Compound	Symmetry	System	Method	Remark	Isotropic hyperfine constant a(²⁹Si) [MHz]	Silicon-29 dipolar hyperfine coupling constant (A∥ − A_iso)/2 [MHz]
4H-SiC	P63mc	P on Si's site next to interstitial N, 4H polytype, charge +1, spin 1/2, on the quasi-cubic site of Si, about C1 symmetry, nucleus: Si with 4 C at 1.82 to 1.89 Å, 1.82 Å from the atom with the most spin	DD-PBE0 on HSE06 geometries	the isotropic part lacks core polarization	29.1	1.02
alpha-quartz SiO2	P3221	Ag on Si's site, charge -2, spin 1/2, about C2 symmetry, nucleus: Si with 4 O at 1.59 to 1.62 Å, 6.23 Å from the atom with the most spin, mean of 2 alike	DD-PBE0 on HSE06 geometries	the isotropic part lacks core polarization	-0.55	-0.11